When a neutral missing O atom (site 3 of 3) in silicon(IV) oxide (C222₁) (36-atom cell) is calculated with LDA, the avg. 1NN radial relaxation around the defect (+ outward, − inward) is -0.305 Å and the maximum atomic displacement in the host lattice is 0.654 Å.

We ran GGA-PBEsol on a neutral missing Nb atom (site 2 of 2) in K₃TaNb₂O₉ (P4mm) (30-atom cell) and found that its avg. 1NN radial relaxation around the defect (+ outward, − inward) is 0.098 Å and its maximum atomic displacement in the host lattice is 0.155 Å.

When a neutral missing Te atom in Ti₅Te₄ (I4/m) (27-atom cell) is calculated with GGA-PBE, the avg. 1NN radial relaxation around the defect (+ outward, − inward) is 0.013 Å and the maximum atomic displacement in the host lattice is 0.098 Å.

When a neutral missing Na atom (12-fold site) in InNa₃O₂ (Pmmm) (24-atom cell) is calculated with r²SCAN, the avg. 1NN radial relaxation around the defect (+ outward, − inward) is 0.101 Å and the maximum atomic displacement in the host lattice is 0.104 Å.

We ran r²SCAN on a neutral Ge vacancy (site 2 of 2) in SnGe2SiO8 (P2) (24-atom cell) and found that its avg. 1NN radial relaxation around the defect (+ outward, − inward) is 0.066 Å and its maximum atomic displacement in the host lattice is 0.230 Å.

We ran GGA-PBEsol on a neutral missing Sn atom (site 1 of 2) in SnSi₄ (Cm) (30-atom cell) and found that its avg. 1NN radial relaxation around the defect (+ outward, − inward) is -0.620 Å and its maximum atomic displacement in the host lattice is 0.768 Å.

We ran GGA-PBEsol on a neutral missing Mg atom (site 3 of 3) in Mg₃CdF₈ (Pmmm) (36-atom cell) and found that its avg. 1NN radial relaxation around the defect (+ outward, − inward) is 0.181 Å and its maximum atomic displacement in the host lattice is 0.291 Å.

When a neutral Se vacancy (site 2 of 3) in Al2Se3 (Cc) (30-atom cell) is calculated with GGA-PBEsol, the avg. 1NN radial relaxation around the defect (+ outward, − inward) is -0.021 Å and the maximum atomic displacement in the host lattice is 1.196 Å.

When a neutral missing Si atom in titanium monosilicide (Cmmm) (32-atom cell) is calculated with GGA-PBEsol, the avg. 1NN radial relaxation around the defect (+ outward, − inward) is -0.015 Å and the maximum atomic displacement in the host lattice is 0.059 Å.

When a neutral missing Se atom (site 1 of 3) in β-gallium sesquiselenide (30-atom cell) is calculated with r²SCAN, the avg. 1NN radial relaxation around the defect (+ outward, − inward) is -0.151 Å and the maximum atomic displacement in the host lattice is 0.738 Å.

We ran rev-vdW-DF2 on a neutral S-on-Pt antisite defect (next to 3 S and 3 Se) in Pt₂S₂SeTe (P3m1) (24-atom cell) and found that its avg. 1NN radial relaxation around the defect (+ outward, − inward) is 0.131 Å and its maximum atomic displacement in the host lattice is 0.176 Å.

We ran r²SCAN on a neutral Nb vacancy in NbP (I41md) (36-atom cell) and found that its avg. 1NN radial relaxation around the defect (+ outward, − inward) is -0.007 Å and its maximum atomic displacement in the host lattice is 0.061 Å.

We ran GGA-PBEsol on a neutral missing Cs atom in rock-salt caesium fluoride (32-atom cell) and found that its avg. 1NN radial relaxation around the defect (+ outward, − inward) is 0.182 Å and its maximum atomic displacement in the host lattice is 0.183 Å.

We ran GGA-PBE on a neutral missing Nb atom in TaNbP₂ (Imm2) (36-atom cell) and found that its avg. 1NN radial relaxation around the defect (+ outward, − inward) is -0.028 Å and its maximum atomic displacement in the host lattice is 0.072 Å.

When a neutral missing Cu atom (site 2 of 3) in SrHfCu₁₀ (P6/mmm) (36-atom cell) is calculated with r²SCAN, the avg. 1NN radial relaxation around the defect (+ outward, − inward) is -0.002 Å and the maximum atomic displacement in the host lattice is 0.254 Å.

We ran PBE+D3(BJ) on a neutral missing W atom (site 1 of 3) in NbW₃S₂Se₆ (P1) (24-atom cell) and found that its avg. 1NN radial relaxation around the defect (+ outward, − inward) is 0.015 Å and its maximum atomic displacement in the host lattice is 0.401 Å.

When a neutral missing Ti atom in Ti₂AlC MAX phase (32-atom cell) is calculated with GGA-PBEsol, the avg. 1NN radial relaxation around the defect (+ outward, − inward) is 0.073 Å and the maximum atomic displacement in the host lattice is 0.073 Å.

We ran GGA-PBE on a neutral Te-on-Ni antisite defect (site 1 of 2) in CoNi₂TeO₆ (R3) (40-atom cell) and found that its avg. 1NN radial relaxation around the defect (+ outward, − inward) is 0.072 Å and its maximum atomic displacement in the host lattice is 0.258 Å.

We ran GGA-PBE on a neutral missing O atom (next to 2 Zr) in Ba₂ZrHfO₆ (P4/mmm) (30-atom cell) and found that its avg. 1NN radial relaxation around the defect (+ outward, − inward) is 0.024 Å and its maximum atomic displacement in the host lattice is 0.052 Å.

We ran LDA on a neutral missing Nb atom (site 2 of 2) in Hf₃TaNb₂N₆ (P3m1) (48-atom cell) and found that its avg. 1NN radial relaxation around the defect (+ outward, − inward) is 0.060 Å and its maximum atomic displacement in the host lattice is 0.083 Å.

We ran r²SCAN on a neutral missing W atom in WRuN (P4/nmm) (24-atom cell) and found that its avg. 1NN radial relaxation around the defect (+ outward, − inward) is -0.034 Å and its maximum atomic displacement in the host lattice is 0.817 Å.

We ran LDA on a neutral missing W atom (site 1 of 2) in WMo₃N₂ (Pmm2) (24-atom cell) and found that its avg. 1NN radial relaxation around the defect (+ outward, − inward) is -0.010 Å and its maximum atomic displacement in the host lattice is 0.110 Å.

We ran PBE+D3(BJ) on a neutral missing I atom in LaIBr (P-6m2) (24-atom cell) and found that its avg. 1NN radial relaxation around the defect (+ outward, − inward) is 0.000 Å and its maximum atomic displacement in the host lattice is 0.043 Å.

We ran PBE+D3(BJ) on a neutral Se-on-Te antisite defect (next to 3 W) in W₃MoSe₆Te₂ (Pm) (24-atom cell) and found that its avg. 1NN radial relaxation around the defect (+ outward, − inward) is -0.037 Å and its maximum atomic displacement in the host lattice is 0.039 Å.

We ran PBE+D3(BJ) on a neutral missing Se atom in Hf₂SSeTe₂ (Cm) (36-atom cell) and found that its avg. 1NN radial relaxation around the defect (+ outward, − inward) is 0.338 Å and its maximum atomic displacement in the host lattice is 0.349 Å.

We ran r2SCAN+rVV10 on a neutral W-on-Se antisite defect (site 1 of 4) in TaW₂MoSe₈ (Pmm2) (24-atom cell) and found that its avg. 1NN radial relaxation around the defect (+ outward, − inward) is -0.059 Å and its maximum atomic displacement in the host lattice is 0.099 Å.

We ran GGA-PBE on a neutral B-on-Ga antisite defect in GaAl₂BN₄ (Fmm2) (32-atom cell) and found that its avg. 1NN radial relaxation around the defect (+ outward, − inward) is -0.278 Å and its maximum atomic displacement in the host lattice is 0.455 Å.

We ran GGA-PBEsol on a neutral missing K atom (site 2 of 2) in K₄PtGeF₁₂ (P-3m1) (36-atom cell) and found that its avg. 1NN radial relaxation around the defect (+ outward, − inward) is 0.053 Å and its maximum atomic displacement in the host lattice is 0.212 Å.

We ran GGA-PBE on a neutral Ga-on-In antisite (site 1 of 3) in In3GaAl2N6 (Cm) (36-atom cell) and found that its avg. 1NN radial relaxation around the defect (+ outward, − inward) is -0.150 Å and its maximum atomic displacement in the host lattice is 0.163 Å.

When a neutral Sn vacancy (site 1 of 2) in LiSbSn2O6 (R3) (30-atom cell) is calculated with GGA-PBE, the avg. 1NN radial relaxation around the defect (+ outward, − inward) is 0.221 Å and the maximum atomic displacement in the host lattice is 2.935 Å.

We ran r²SCAN on a neutral missing Te atom (next to 3 Hg and 1 Mg) in MgCd₂Hg₃Te₆ (P3m1) (36-atom cell) and found that its avg. 1NN radial relaxation around the defect (+ outward, − inward) is -0.076 Å and its maximum atomic displacement in the host lattice is 1.807 Å.

We ran GGA-PBEsol on a neutral Se-on-S antisite defect in Cd₂SSe (R-3m) (28-atom cell) and found that its avg. 1NN radial relaxation around the defect (+ outward, − inward) is 0.063 Å and its maximum atomic displacement in the host lattice is 0.067 Å.